## adsorbed manganese cluster of 4 atoms on clean monoclinic HfO2(-111), best structure from the search, no reaction with the substrate
rev-vdW-DF2 results
remark: the same calculation in r2SCAN+rVV10 missed its lab check; its magnetic state differs between methods
per-atom atomisation energy of the adsorbed cluster into gas-phase atoms, leaving the clean slab: 2.03 eV
reaction energy for dissociation into adsorbed fragments of 2 and 2 atoms: 1.47 eV

## Rh 4-mer on Si(111) with a complete CH3 termination of one CH3 on every top Si atom, best structure from the search, no reaction with the substrate
HSE06+D3(BJ)//r2SCAN+rVV10 results
remark: the same calculation in r2SCAN+rVV10 missed its lab check; rests on an intact structure that is metastable against reacting with the surface
per-atom atomisation energy of the adsorbed cluster into gas-phase atoms, leaving the clean slab: 2.14 eV
reaction energy for dissociation into adsorbed fragments of 2 and 2 atoms: 1.22 eV

## Sn_5 cluster on the clean TiN(100) surface, best structure from the search, no reaction with the substrate
PBEsol results
remark: the same calculation in r2SCAN+rVV10 missed its lab check; a larger cell may hold a lower, longer shape; the program warned about an electronic state
per-atom atomisation energy of the adsorbed cluster into gas-phase atoms, leaving the clean slab: 3.32 eV